First-principles data

Formula	Space group	Case	Functional	Calculated energy separation between the highest filled and lowest empty states [eV]
Ga5 In2 Sb7	P1, triclinic	magnesium substitutional on indium, site fraction 1/4	LDA	0.000